DFT results

At the HSE06 hybrid DFT level, an O vacancy with added SH near the interface of amorphous Al2O3 on amorphous InGaZnO4 (0.2 Å into the amorphous InGaZnO4 from interface 1) (remark: one site in one model; a lower structure may be missing; the passivant doesn't stay bonded at the defect; not checked against measurements) shows a passivation reaction energy (negative if exothermic) exchanging atoms with orthorhombic S8 and H2 molecules (Fermi level at mid-gap of amorphous InGaZnO4) of -1.07 eV and a passivation reaction energy (negative if exothermic) from H2S, releasing 1/2 H2 (Fermi level at mid-gap of amorphous InGaZnO4) of -0.64 eV.
According to ωB97M-V/SMD//B3LYP-D4 with no outer waters, the aqueous conversion of [WO2(C3H3O4)2(H2O)] (distorted octahedral, singlet, ligand bound by 3 carboxyl O, protonated at carboxyl O ×2) to [WO2(C3H3O4)2] (octahedral, singlet, ligand bound by 4 carboxyl O, protonated at carboxyl O ×2) (balanced by liquid water; ligand, in any protonation state: malonate) (remark: not checked against measurements) has a standard Gibbs energy change at 25 °C of -10.3 kJ/mol.
At the harmonic transition-state theory on RPBE//rev-vdW-DF2 level, O3(ads) → O2(ads) + O(ads) on the Ru(10-11) surface (remark: it probably has a faster way to split; no saddle, as the path falls straight to the products; a reactant or product has no intact minimum) shows a log10 of the backward rate constant in s⁻¹ (300 °C, per site at unit coverages) of -11.2.
According to RPBE//r2SCAN+rVV10, a neutral In atom on Si's site in clean Si(001)-(2×1) with a top layer of Sb (A = 2.36 nm² per surface cell) (remark: r2SCAN+rVV10 missed its lab check) has a segregation energy from the ninth atomic layer to the second atomic layer (negative if favourable) of -0.84 eV, a segregation energy from the ninth atomic layer to the third atomic layer (between the dimer rows) (negative if favourable) of -0.55 eV, a segregation energy from the ninth atomic layer to the fourth atomic layer (between the dimer rows) (negative if favourable) of -0.37 eV, a segregation energy from the ninth atomic layer to the fourth atomic layer (under a dimer row) (negative if favourable) of 0.15 eV and a segregation energy from the ninth atomic layer to the sixth atomic layer (negative if favourable) of -0.04 eV.
According to rev-vdW-DF2, the band of the antisymmetric N-H stretch of hydrogen-bonded NH2 bonded to Hf and Si (one mode per cell) at the reacting site before the step N-HfCl3* + NH3 → N-HfCl2(NH2)* + HCl (earlier: HfCl4 binds at N-H and loses Cl as HCl) on NH2/NH-terminated β-Si3N4(0001) (6.0 NH2 nm⁻², 6.0 NH nm⁻²) (in-plane cell area of 1.5 nm²) has a mean length of the stretching bonds of 1.029 Å.
At the scalar-relativistic LDA level, a pair of neutral Kr and Ru atoms in vacuum (lowest-energy electronic solution found, vs. two non-interacting atoms) (remark: not checked against measurements) shows an interaction energy (2.4 Å apart) of -0.030 eV, an interaction energy (2.6 Å apart) of -0.044 eV, an interaction energy (2.8 Å apart) of -0.133 eV, an interaction energy (3 Å apart) of -0.149 eV and an interaction energy (3.25 Å apart) of -0.133 eV.
At the ωB97M-V//r2SCAN+rVV10 level, the W(CO)6/monoclinic ZrO2(-111) adsorption system, bare surface (0.75 intact molecules per nm²) (remark: not checked against measurements) shows an adsorption energy (negative if bound) of -1.39 eV.
At the r2SCAN ΔSCF level, a Zn atom (neighbours O at 1.97, 2.02 and 2.07 Å; H at 1.66 Å; nearest metal Zn at 2.60 Å; 1.66 Å from the defect) at interstitial H (charge -1; as H on metal; nearest metals Zn at 1.7 Å, Zn at 1.7 Å, Zn at 2.9 Å, In at 2.9 Å and Zn at 3.1 Å) in a-InZnO (In:Zn = 1:3) (remark: not checked against measurements; a learned potential made the glass; usually not the lowest form at this charge; without the cell's charged background, about 0.2 eV higher per unit of positive charge) shows a core-level Zn 2p binding-energy shift (relative to its element's mean in the defect-free film) of 0.28 eV.